Calculated properties

* Cu₂OSe [P4̄m2], +0.8% biaxial strain in the (001) plane: PBE density of states within about 0.2 eV of the Fermi level 0.443 states/eV per atom, mean Fermi velocity 4.668 10⁵ m/s, energy relative to the unstrained cell 0.547 meV/atom, mean in-plane stress, positive in tension 0.807 GPa
* tetragonal WSi₂ [I4/mmm], -2.4% uniaxial strain along [001]: r²SCAN+SOC density of states within about 0.2 eV of the Fermi level 0.070 states/eV per atom
* PdSi [Pm3̄m], at 1.5 GPa: WC density of states within about 0.2 eV of the Fermi level 0.333 states/eV per atom, mean Fermi velocity 9.415 10⁵ m/s
* ZnHg₂Pd [Pmm2], -1.5% biaxial strain in the (001) plane: PBEsol density of states within about 0.2 eV of the Fermi level 0.348 states/eV per atom, mean in-plane stress, positive in tension -1.931 GPa
* V₂HfO₆ [C222], -3% biaxial strain in the (100) plane, other dimensions held: PBE density of states within about 0.2 eV of the Fermi level 0.240 states/eV per atom, spin polarisation near the Fermi level 94.95 %, largest spin moment on one atom 0.932 μB, energy relative to the unstrained cell 20.68 meV/atom, mean in-plane stress, positive in tension -5.212 GPa
* SnBeCTe [I2₁2₁2₁]: LDA (remark: doubtful) density of states within about 0.2 eV of the Fermi level 0.147 states/eV per atom
* orthorhombic NiGe [Pnma]: SCAN density of states within about 0.2 eV of the Fermi level 0.304 states/eV per atom
* InAuNiZr₂ [Cmmm], +2.4% shear strain between [001] and [010]: revPBE density of states within about 0.2 eV of the Fermi level 0.627 states/eV per atom, energy relative to the unstrained cell 2.240 meV/atom, shear stress 1.567 GPa